First-principles data

| Compound | Space group | Case | Functional | Remark | Result |
|---|---|---|---|---|---|
| AsPd4Sn3Sr2 | P-4m2 | silver-for-palladium substitution (site 3 of 3), site fraction 1/16 | hybrid DFT (HSE06) | doubtful: it includes the strain energy of another functional's geometry | substitution energy E_sub 1.2 eV |
| 6H-zinc sulfide | - | titanium-for-zinc substitution (site 1 of 3), site fraction 1/18 | DFT-PBEsol | - | total spin magnetic moment of the cell 1.927 μ_B; largest on-site spin moment 1.363 μ_B |
| MgSe2Te6Zn7 | Cm | indium-for-zinc substitution (site 6 of 7), site fraction 1/14 | hybrid DFT (HSE06) | - | substitution energy E_sub 1.4 eV |
| AsPd2SiSr | I4mm | neutral palladium self-interstitial, 25 atoms per supercell, pure elements as reference | DFT-PBEsol | - | E_form 1.6 eV |
| CuS2Se3Y6 (010) surface | C2/m | 17.8 Å slab | DFT (LDA) | - | calculated E_g 0.0 eV |
| In3Ti5 | P63/mcm | neutral nitrogen interstitial, 32-atom host supercell | hybrid DFT (HSE06) | - | average DOS within approximately ±0.4 eV of the Fermi level 0.728 states/eV per atom |
| AlB2P2As | Cmc21 | neutral P vacancy (next to 2 B), 72-atom cell | r2SCAN+D3(BJ) | - | total spin magnetic moment of the cell 1 μ_B; largest on-site spin moment 0.317 μ_B |
| L12 Ir3V | - | lithium-for-vanadium substitution, site fraction 1/8 | DFT (r2SCAN) | - | substitution energy E_sub 1.5 eV |